First-principles data

α-cristobalite SiO2(101) with 4.9 Q³ silanols/nm², Ti atom (in Cl3H2HfO3Ti; bonded to 2 O and 3 Cl) of the adsorbed product of the step Hf-O-H* + TiCl4 → Hf-O-TiCl3* + HCl (earlier: HfCl4 binds at O-H and loses Cl as HCl, then H2O replaces the grafted group's Cl with OH, releasing HCl (three times)), adsorbed at a surface density of 0.61 × 10¹⁴ per cm² by PBEsol ΔSCF on r2SCAN+rVV10 geometries (remark: its lab check passed, but had no case like this; its calibration, in a metal, may not carry over; the product may have lower forms; less sure for a transition metal in a compound) -> core-level Ti 2p3/2 binding energy (from the vacuum level of the adsorbate-free surface, calibrated to one measured line) 463.50 eV
pristine C54 TiSi2(001), surface Ti atom (bonded to 8 Si, and to Cl and Al of the adsorbate; 0.1 Å above the adsorbate-free surface's top heavy atom) beside reacted AlCl3 (inserted into a surface bond), adsorbed at a surface density of 0.64 × 10¹⁴ per cm² by r2SCAN ΔSCF on r2SCAN+rVV10 geometries (remark: its lab check passed, but had no case like this; the thin slab distorts; the surface is metastable, as it has a lower form; its calibration, in a metal, may not carry over; other products may be lower) -> core-level Ti 2p3/2 binding energy (from the Fermi level, calibrated to one measured line) 454.16 eV
β-Si3N4 (0001) with surface densities of 6.0 nm⁻² for NH2 and 6.0 nm⁻² for NH, Ti atom (bonded to 4 O, and to N of the surface) of intact adsorbed Ti(OiPr)4, adsorbed at a surface density of 0.67 × 10¹⁴ per cm² by r2SCAN ΔSCF on r2SCAN+rVV10 geometries (remark: its lab check passed, but had no case like this; its calibration, in a metal, may not carry over; less sure, as electrons probably drifted into a level that the hole pulls down; less sure for a transition metal in a compound) -> core-level Ti 2p3/2 binding energy (from the vacuum level of the adsorbate-free surface, calibrated to one measured line) 461.21 eV
hydroxylated anatase TiO2(001), with 4.7 terminal OH per nm², surface Ti atom (bonded to 6 O; 1.5 Å below the adsorbate-free surface's top heavy atom) beside the adsorbed product of the step O-H* + MoO2Cl2 → O-MoO2Cl* + HCl, coverage 0.78 per nm² by r2SCAN ΔSCF on r2SCAN+rVV10 geometries (remark: its lab check passed, but had no case like this; the real surface's full reconstruction is left out; its calibration, in a metal, may not carry over; the product may have lower forms; less sure for a transition metal in a compound) -> core-level Ti 2p3/2 binding energy (from the vacuum level of the adsorbate-free surface, calibrated to one measured line) 463.44 eV
clean (100) surface of TiN, surface Ti atom (bonded to 5 N, and to F of the adsorbate; 0.1 Å above the adsorbate-free surface's top heavy atom; one of 4 alike) beside reacted SF6 (split into F2S (with no bond to the surface) and 4 × F (on Ti)), adsorbed at a surface density of 0.86 × 10¹⁴ per cm² by r2SCAN ΔSCF on r2SCAN+rVV10 geometries (remark: its lab check passed, but had no case like this; its calibration, in a metal, may not carry over; other products may be lower) -> core-level Ti 2p3/2 binding energy (from the Fermi level, calibrated to one measured line) 455.67 eV
TiN(001)/monoclinic ZrO2(010)/TiN(001) capacitor with excess oxygen (5.5 atoms/nm²), Ti atom (bonded to 5 N at 1.96 to 2.16 Å and 1 O at 2.16 Å; bonded to the added O; 2.2 Å into the electrode from the electrode's outer plane) at O on N's site (4.3 Å into the electrode from the electrode's outer plane) in a stack by LAK ΔSCF on r2SCAN geometries (remark: atoms' shifts narrowly missed their lab check; one small model of the interface) -> core-level Ti 2p3/2 binding energy (from the Fermi level, calibrated to one measured line) 455.23 eV, core-level Ti 2p binding-energy shift (relative to the mean line inside the electrode without the defect) 0.32 eV
amorphous HfO2 between Ti3AlC(001) electrodes, mean line of the regular Ti atoms inside the electrode in a stack by LAK ΔSCF on r2SCAN geometries (remark: one small model of the interface) -> core-level Ti 2p3/2 binding energy (from the Fermi level, calibrated to one measured line) 454.17 eV
amorphous InGaZnO4 with 6.9 OH groups/nm², Ti atom (bonded to 4 N, and to O of the surface) of intact adsorbed Ti(NMe2)4, adsorbed at a surface density of 0.86 × 10¹⁴ per cm² by r2SCAN ΔSCF on r2SCAN+rVV10 geometries (remark: its lab check passed, but had no case like this; one small patch, and a learned potential made the glass; the surface is metastable, as it has a lower form; its calibration, in a metal, may not carry over; less sure for a transition metal in a compound) -> core-level Ti 2p3/2 binding energy (from the vacuum level of the adsorbate-free surface, calibrated to one measured line) 460.72 eV